Calculated properties

| compound | symmetry | method | result |
|---|---|---|---|
| Sr₂ZnAl₂ | C2/m | DFT-r2SCAN | interband ε2 (3 eV) 12; interband ε2 (5 eV) 3.8 |
| MgAg5Au6 | Cmmm | DFT-r2SCAN | calculated band gap with spin-orbit coupling 0.00 eV |
| La₃CuN | Pnma | DFT-r2SCAN | absorption of a small sphere in water (400 to 700 nm) 28 μm²/μm³; absorption of a small sphere in water (700 to 1350 nm) 5.9 μm²/μm³ |
| Ag₈BiSe₆ | R-3 | DFT-r2SCAN | band centre from the Fermi level (filled shells, Se 4p) -2.38 eV |
| ZrTeSe | P3m1 | r2SCAN+rVV10 | calculated band gap with spin-orbit coupling 0.00 eV |
| NbNiCu | Imm2 | DFT-r2SCAN | interband ε2 (3 eV) 21; interband ε2 (5 eV) 10 |
| CaYCu₂Ge₂ | P-3m1 | DFT-r2SCAN | elastic constant (C11) 162 GPa; elastic constant (C12) 57.9 GPa; elastic constant (C13) 56.2 GPa; elastic constant (C33) 71.0 GPa; elastic constant (C44) 45.8 GPa; elastic constant (C14) -0.2 GPa |
| Zn2Ga2Sn | I4/mmm | DFT-r2SCAN | volume 18.8 Å³/atom |